bare W(110) surface, ordered monolayer of the phosphonic acid C12H27O3P (R-PO(OH)2 → RPO3* + H2, R = dodecyl), 2-molecule cell, 4.04 molecules/nm² by optB88-vdW on rev-vdW-DF2 geometries (remark: not checked against measurements) => average reaction energy per adsorbate (uncoated surface and gas as reference, negative = favourable) -4.83 eV
bare Cu(111) surface, ordered monolayer of the sulfonic acid C4H10O3S (R-SO3H → RSO3* + ½ H2, R = butyl), 1-molecule cell, 3.64 molecules/nm² by r²SCAN+rVV10 on rev-vdW-DF2 geometries (remark: not checked against measurements) => average reaction energy per adsorbate (uncoated surface and gas as reference, negative = favourable) -1.44 eV, work function Φ of the uncoated substrate 4.95 eV